At the r2SCAN+D3(BJ) level, an ultrathin sheet of In₄S₂SeTe (Pm, monoclinic) (2 layers) shows a directionally averaged hole effective mass (harmonic mean) of 3.518 m₀.
According to DFT-PBEsol, a neutral Al vacancy (3-fold site) in Ga2Al2N3As (Pm) (32-atom cell) (remark: doubtful: the result may have an error that comes from the set-up or the analysis) has an average outward displacement of the defect's nearest neighbors of 0.371 Å.